First-principles data

At the HSE06 level, the (010) surface of MgCd5Te6 (Cm) (13.7 Å film) shows a mean distance to the nearest neighbour of 2.795 Å, a distance between the film's outermost nuclei of 12.02 Å and a shortest distance between two atoms of 2.771 Å.
At the PBEsol+DMFT level, NaFeO6I (P312) shows a largest lasting moment of a d shell in the paramagnet of 2.089 μB and a largest instantaneous moment of a d shell of 2.388 μB.
According to LDA, the (010) surface of B3PAsSb (Cm) (8.5 Å film) has an ionization energy of 5.51 eV.
According to r²SCAN+SOC, Al substituting for Sn (site 6 of 8) in Au5Cu3Sn8 (P3m1) (1 in 24) (remark: doubtful: it includes the strain energy of another functional's geometry) has a substitution energy of -0.13 eV.
At the r2SCAN level, Ca₄Ag₄BiSb₃ (Pm, monoclinic) shows a computed band gap of 0.16 eV.
At the r2SCAN level, Ta₈NiPt₃ (P422, tetragonal) shows a volume of 17.1 Å³ per atom.
At the PET-OMat-S (machine-learned potential) level, Ta₂Nb₂Mn (I4/mmm, tetragonal) shows a formation energy of -0.08 eV per atom.
At the r2SCAN level, the point defect Al_Zn in CaZn (R-3m, rhombohedral) (1 of 14 replaced) shows a density of states within about 0.4 eV of the Fermi level of 0.683 states/eV per atom.
At the HSE06+D3 level, an atomically thin sheet of InGaSTe (R3m, rhombohedral) (2 monolayers) shows an electron effective mass of 0.19 electron masses.
At the B1WC level, In2PbBr6 (R3) shows a computed widest gap near the Fermi level of 2.891 eV and a computed gap between filled and empty levels of 2.891 eV.
According to LDA, the neutral point defect Hᵢ in KLuO₂ (P6₃/mmc, hexagonal) (32-atom supercell) (remark: doubtful) has a net spin moment of the cell of 0.000 μB and a largest spin moment on one atom of 0.000 μB.
At the r2SCAN level, Li₂Bi₂SeS (Pm, monoclinic) shows a computed band gap of 0.00 eV.